Pt2Sn3 (P63/mmc), neutral N interstitial, 30-atom cell, Pt-rich by PBEsol → defect formation energy 2.55 eV
ordered Si<sub>1.5</sub>Ge<sub>0.5</sub>C (C2), neutral V<sub>C</sub> defect (site 2 of 3), relative to the pure elements, supercell of 36 atoms by MACE-MPA-0 (machine-learned potential) → defect formation energy -0.45 eV
Cd4 S2 Se1 Te1 (R3m), neutral V<sub>Te</sub> defect, relative to the pure elements, supercell of 32 atoms by PET-OMat-S+D3(BJ) (machine-learned potential) → defect formation energy 1.78 eV
Al5 Cu1 (P-3m1), neutral V<sub>Cu</sub> defect, 48-atom host supercell, Al-rich regime by PBEsol → defect formation energy 0.60 eV
K2 Nb1 O6 Ta1 (P4/mmm), neutral V<sub>O</sub> defect (next to 2 Ta), relative to the pure elements, supercell of 40 atoms by PBE (remark: doubtful: it includes the strain energy of another functional's geometry) → defect formation energy 5.48 eV
Cd2 Hg1 S3 (P3m1), neutral V<sub>S</sub> defect (site 6 of 6), relative to the pure elements, supercell of 36 atoms by PBE+D3 (remark: doubtful: it includes the strain energy of another functional's geometry) → defect formation energy 2.54 eV
La1 Na1 O1 Se1 (R3m), neutral V<sub>Na</sub> defect, relative to the pure elements, supercell of 28 atoms by PBE → defect formation energy 2.22 eV
ordered Sc<sub>0.5</sub>Ga<sub>0.5</sub>N (R-3m), neutral V<sub>N</sub> defect, relative to the pure elements, supercell of 28 atoms by r2SCAN → defect formation energy 3.85 eV